DFT results

* CaAu [Cmcm], (110) surface, ending in Au over Ca: r2SCAN E<sub>vac</sub> − E<sub>F</sub> 3.5 eV
* (001)-oriented CuBe<sub>2</sub>GaSe<sub>4</sub> surface [I-42m], terminated by half a layer of Be over 2 Se, from the bulk band edges: r2SCAN ionization energy 5.1 eV
* Ba<sub>2</sub>HfSe<sub>2</sub>S<sub>2</sub> [I4/mmm], N substitutional on S (N<sub>S</sub>): r2SCAN+rVV10 with HSE06 band edges (remark: further charges may be stable) unpaired electron number in the q = 0 state 1, unpaired electron number in the q = -1 state 0.00
* Nb1.75Mo0.25O5 [C2/c], random alloy: r2SCAN ΔH<sub>f</sub> -2.8 eV/atom